DFT-LDA run on trigonal Ga6SbAs5 (P31m), (10-10)-oriented surface, 18.2 Å thick film (remark: doubtful: it includes the strain energy of another functional's geometry) finished: surface energy = 0.70 J/m²
rVV10 run on monoclinic SnPt3S3Se5 (Pm), point defect V_{S}⁰ (next to 1 Pt and 2 Sn), relative to the pure elements, supercell of 24 atoms finished: formation energy = 1.61 eV
HSE06 hybrid DFT run on trigonal K2PdNiH6 (P-3m1), (11-20)-oriented surface, 11.2 Å thick film finished: work function = 2.32 eV
r2SCAN meta-GGA run on tetragonal RhNi3Al4 (P4/mmm), (110)-oriented surface, 4.1 Å thick film finished: surface energy = 1.89 J/m²